DFT results

PdIrO4 in P2/m, #10, (10-2) slab | r2SCAN meta-GGA | surface energy: 1.33 J/m2
MnCo5 in P-62m, #189 | r2SCAN meta-GGA | largest atomic moment: 3.39 μB | magnetisation: 2.16 T | size of the spin polarisation at Fermi level: 60 % | lead of parallel spins over the best other order: 35 meV per magnetic atom